DFT results

| formula | system | theory | remark | result |
|---|---|---|---|---|
| rupture of the Si–N linkage upon OH⁻ attack on Si(NHSiH3)2(NH2)–NHSiH3 (a molecular model of silicon nitride) in aqueous media | 3 extra explicit H2O, [etchant] = 1 M, associative pathway | r2SCAN-D4/SMD//B3LYP-D4 | this method missed its lab check; ωB97M-V's Si-N barriers are far below those from measured etch rates | ΔG‡(25 °C, largest rise from reactants or any earlier minimum) 50.4 kJ/mol; log10 of the reaction rate per bond in 1/s from the Eyring equation at 25 °C with 1 M etchant 4.0 |
| bare NiSi(010), in the setting Pnma, whose b is the shortest axis | N atom (bonded to 2 Si and 2 Ni of the surface) of reacted NO (split into N (on Ni and Si) and O (on Si)), coverage 0.89 per nm² | PBEsol ΔSCF on r2SCAN+rVV10 geometries | its lab check passed, but had no case like this; the thin slab distorts; the surface is metastable, as it has a lower form; other products may be lower | N 1s BE (vs. E_F, one-point calibration to experiment) 396.85 eV |
| Pt(111) at a terrace loading of 8.4 F/nm² | etch step *PtF3 + *F → PtF4(g) (the Pt is an adatom, and takes F from the terrace), in-plane supercell area: 1.07 nm2 | rev-vdW-DF2//r2SCAN+rVV10 | not checked against measurements; a higher saddle may lie on the way; the open-shell product is less sure | maximum energy climb along the path through desorption, from any state to a later one 1.95 eV |
| the gas-phase ion-pair formation e⁻ + Al(NEt2)3 → Al(NEt2)2⁻ + NEt2⁺ (rearranged) + e⁻ | - | PBE0-D3(BJ)//ωB97X-D3(BJ) | not checked against measurements | reaction threshold energy from thermochemistry at 0 K 7.80 eV |
| Fe adatom defect in free-standing monolayer MoS2 (2H phase) | - | rev-vdW-DF2 | not checked against measurements | uncharged-defect formation energy (μ_Fe from bulk bcc Fe) 2.74 eV |
| amorphous indium gallium zinc oxide with an atomic ratio of In:Ga:Zn = 1:2:1 | In atom (bonded to 5 O; 3.52 Å from the defect) at interstitial H (charge -1; as a hydroxyl; nearest metals Ga at 2.5 Å, Ga at 2.6 Å, Zn at 2.6 Å, In at 2.8 Å and Ga at 2.8 Å) | LAK on r2SCAN geometries | such values missed their lab check, which had only other elements; a learned potential made the glass; it may ionize in a larger cell; metals trap two of the electrons, and in HSE06 such forms are almost never as stable as charge +1 | ¹¹⁵In quadrupolar coupling constant C_Q 267 MHz |
| the reaction CCHC* → CCC* + H* on Si-terminated TiSi(210) (axes b < c < a) | - | optB88-vdW//rev-vdW-DF2 | the same calculation in rev-vdW-DF2 missed its lab check | activation energy from the adsorbed reactant 1.61 eV |
| AlN (10-10) face with all top aluminum sites singly occupied by NH2 and all top nitrogen sites singly occupied by hydrogen | surface Al atom (bonded to 4 N; 2.7 Å below the surface's top heavy atom; one of 6 alike) | HSE06 ΔSCF on r2SCAN+rVV10 geometries | its lab check passed, but had no case like this; its calibration, in a metal, may not carry over | E_B(Al 2p3/2) (E_vac = 0, calibrated to one experimental line) 77.51 eV |
| stack of SiO2 on the polar faces of 4H-SiC (model 3) | interface 2, the C face, (000-1), of 4H-SiC against SiO2 | TASK | one small model of the interface; the same calculation in HSE06 missed its lab check | valence band offset (VBM of 4H-SiC less that of amorphous SiO2) 2.43 eV; conduction band offset (CBM of amorphous SiO2 less that of 4H-SiC) 3.11 eV |
| Gd-substituted wurtzite AlN (16.7% cation-site substitution) | film orientation (0001), 0% biaxial strain, single quasi-random Al40Gd8N48 supercell, mono-domain | LDA | the same calculation in r2SCAN+rVV10 missed its lab check | d33,f along the film normal 6.11 pm/V |
| clean Ru(0001) surface | C atom (in CO; bonded to O, and to 3 Ru of the surface) of the adsorbed product of the step Ru(dmbd)(CO)3 → Ru(dmbd)(CO)2* + CO* (dmbd = 2,3-dimethylbutadiene), at a coverage of 0.99/nm² | PBEsol ΔSCF on r2SCAN+rVV10 geometries | not checked against measurements; the product may have lower forms | C 1s CLS with the bare-surface work function added, vs. gaseous Ru(dmbd)(CO)3 (C site bonded to O and Ru) -2.67 eV |
| gaseous Cu(OMe) | name: methoxocopper | ωB97M-V without VV10//ωB97X-D3(BJ) | - | electric dipole moment 4.01 D |